First-principles data

Formula; Space group; Theory; Remark; Mixing energy relative to MnAu₆Ag₂ and MnAu₆Cd₂ in the C2/m structure [meV per atom]
MnAu6CdAg; Cm; r2SCAN; doubtful: it includes the strain energy of another functional's geometry; -9.301